DFT results

crystal; functional; remark; result
adsorbed Ta(HCl)NCl species on the N-terminated (10-11) facet of ε-phase TaN; RPBE//rev-vdW-DF2; "the same calculation in rev-vdW-DF2 missed its lab check; some starts fell apart, so it may be short-lived"; E_form using solid Ta and HCl, NH3 and H2 gases as references -2.10 eV
Al(C2H5)Cp adsorbed on Al-terminated Al3Ti(110); RPBE//rev-vdW-DF2; the same calculation in rev-vdW-DF2 missed its lab check; formation energy referenced to solid Al and gas-phase CH4 and H2 7.90 eV